| compound | case | theory | remark | closest H···O hydrogen-bonding contact, surface O-H as donor [angstrom] | largest change in C-O bond length on adsorption [angstrom] | largest change in C-H bond length on adsorption [angstrom] |
|---|---|---|---|---|---|---|
| adsorbed HCHO on alpha-cristobalite SiO2(101), 4.9 single SiOH/nm² | non-dissociative adsorption, θ = 0.61 nm⁻² | r2SCAN+rVV10 | at best metastable, as a reacted form is lower in r2SCAN+rVV10 | 1.78 | 0.013 | -0.010 |